DFT results

crystal; space group; functional; remark; calculated bandgap energy [eV]
hexahydroborite (Ca[B(OH)₄]₂·2H₂O); -; r2SCAN+rVV10; -; 6.12
Rb₂Mg₃PaF₁₂; R-3m; HSE06 hybrid DFT; -; 3.56
Ni₉Pt₂Cu; P4/mmm; r2SCAN meta-GGA; -; 0.00
Tm4O4(BO3)Cl; P21/c; r2SCAN meta-GGA; 4f levels left out; 5.53
Hf₃BSe₃; P2₁/m; HSE06 hybrid DFT; -; 0.00
RbYVBr6; P-31c; HSE06 hybrid DFT; -; 4.06
CaCeBr₆; C2/m; r2SCAN+rVV10; -; 1.24
CoRh3; P63/mmc; HSE06 hybrid DFT; -; 0.00
RbK₂AlP₂; Ibam; HSE06 hybrid DFT; -; 1.39
BaSn₃O₄; P-62c; GW (G₀W₀@r2SCAN); -; 3.11
Y₄SbAs₃; Cmmm; HSE06 hybrid DFT; -; 0.00
Pd₆Bi₂Te; Immm; HSE06 hybrid DFT; -; 0.00